Simulation summary

Formula, Case, Functional, Result
gaseous W(CO)4(PMe3)⁺, "doublet, cation of: tetracarbonyl(trimethylphosphine)tungsten", ωB97X-D3(BJ), maximum Hirshfeld spin population on a single CO ligand 0.18; spin population on PMe₃ (Hirshfeld) 0.04
gaseous Ru(CO)4(py)⁺, "doublet, cation of: tetracarbonyl(pyridine)ruthenium", ωB97X-D3(BJ), maximum Hirshfeld spin population on a single CO ligand 0.09; Hirshfeld Nα − Nβ on the pyridine ligand 0.05